Simulation summary

At the DD-r2SCAN level, Mg incorporated on the Si sublattice adjacent to Sc incorporated on the Si sublattice in 4H-SiC (lowest-energy structure taken separately for each charge) (remark: the spin is unsure; not checked against measurements) shows a relaxation volume (charge state -1, electron reservoir at the VBM) of 16.7 Å^3, a relaxation volume (charge state -1, electron reservoir at the CBM) of 16.2 Å^3, a dE_f/dε_∥ ((001) biaxial strain, tension positive, charge state -1, EF = E_VBM) of -493 meV/%, a minimum ∂E_form/∂ε over orientations, uniaxial tension along [100] with lateral relaxation, charge state -1, Fermi level at Ev of -226 meV/% and a max ∂E_form/∂ε for [100] uniaxial stress, tension positive, maximum taken over orientations, charge state q = -1, εF = VBM of -169 meV/%.